Calculated properties

RPBE predicts that a single Mo self-adatom on Mo(110) under 1.5% biaxial compression (remark: not checked against measurements) has a hopping diffusion barrier in the easiest direction of 0.558 eV.
RPBE predicts that Ru/Ag(2 ML)/W(110) (single adatom, pseudomorphic film) (remark: not checked against measurements; a lower route may have been missed; a lower site may have been missed; the adatom is partly embedded, or the surface buckles under it; probably depends on the cell's size; the added element's arrangement is assumed) has a hopping diffusion barrier in the easiest direction of 0.323 eV and a barrier for exchange with a surface atom of 0.468 eV.
PBEsol predicts that a single Ir adatom on Ir(111) with 25% of the surface-layer atoms replaced by Cu (remark: not checked against measurements; the added element's arrangement is assumed) has a hopping diffusion barrier in the easiest direction of 0.932 eV and a barrier for exchange with a surface atom of 1.538 eV.
PBEsol predicts that a single Cu adatom on two layers of pseudomorphic Rh on Ru(0001) (remark: not checked against measurements; the added element's arrangement is assumed) has a hopping diffusion barrier in the easiest direction of 0.116 eV.
rev-vdW-DF2 predicts that one adsorbed Mn atom on the bare (100) surface of TiN (remark: the same calculation in r2SCAN+rVV10 missed its lab check on barriers) has a hopping diffusion barrier in the easiest direction of 0.264 eV.
PBEsol gives a Cl adatom on Ti(0001) (remark: the same calculation in r2SCAN+rVV10 missed its lab check on barriers; the program warned about an electronic state) a hopping diffusion barrier in the easiest direction of 0.116 eV.
r2SCAN+rVV10 predicts that a single Mo adatom on Ta(110) with Ga in a quarter of its top layer (remark: not checked against measurements; the added element's arrangement is assumed) has a hopping diffusion barrier in the easiest direction of 1.426 eV and a barrier for exchange with a surface atom of 1.180 eV.
PBEsol gives a single Ru adatom on Cu(100) with Al in a quarter of its top layer (remark: not checked against measurements; the added element's arrangement is assumed) a hopping diffusion barrier in the easiest direction of 0.948 eV and a barrier for exchange with a surface atom of 0.766 eV.